When Gd_La in In₈AuLa₂ (space group #123) (1 in 8) is calculated with HSE06, the density of states within about 0.4 eV of the Fermi level is 0.355 states/eV per atom, the spin polarisation near the Fermi level is -0.25 %, the net spin moment of the cell is 7.03 μB and the largest spin moment on one atom is 7.215 μB.

We ran SOGGA on Ca_Yb in Pd₄Yb₃ (space group #148) (1 in 12) and found that its density of states within about 0.4 eV of the Fermi level is 0.370 states/eV per atom.

When neutral v_Al in AlPt₂CaGe (space group #129) (30-atom cell) is calculated with HSE12s, the density of states within about 0.4 eV of the Fermi level is 0.432 states/eV per atom.

When In substituting for Zn in BaZn3P3 (space group Pm-3n) (1 in 12) is calculated with HSE06 (remark: doubtful: this method may have relaxed the cell to another structure than the given one), the substitution energy is -0.25 eV.

We ran GGA-PBEsol on neutral v_Mg in NiMg₆O₈ (space group #225) (30-atom cell, from the pure elements) and found that its formation energy is 8.45 eV.

When Zr5Ru6Al (space group C2/m) is calculated with GGA-PBEsol, the density of states within about 0.4 eV of the Fermi level is 0.300 states/eV per atom.

We ran rev-vdW-DF2 on a sheet of YAsS4 (space group P-1) (2 layers) and found that its electron affinity is 5.39 eV.

We ran HSE06+D3(BJ) on Sn₃SiS₄Te₄ (space group #1) and found that its calculated band gap is 1.86 eV.

When neutral v_C (site 2 of 3) in NbSi₄C₅ (space group #119) (50-atom cell) is calculated with r2SCAN+rVV10 (remark: doubtful: the cells may differ in a second way, such as a distortion that only some of them made, so their differences needn't come from the stated change), the density of states within about 0.4 eV of the Fermi level is 0.274 states/eV per atom.

When Al_Si (next to 3 C and 1 Ge) in SnSi₃C₂Ge₂ (space group #156) (1 in 12) is calculated with SevenNet-0 (machine-learned potential), the substitution energy is -0.75 eV.

Experimentally, CuInS2 (I-42d) has a band gap of 1.55 eV (bulk). When chalcopyrite copper indium disulfide is calculated with HSE06, the calculated widest gap near the Fermi level is 1.292 eV and the calculated gap between filled and empty levels is 1.292 eV.

When an isolated sheet of VHfS₂Se₂ (space group #6) (2 layers) is calculated with HSE06+D3(BJ) (remark: doubtful: the cells may be in different spin or electronic states, so their differences needn't come from the stated change), the magnetic moment is 0.18 μB per atom.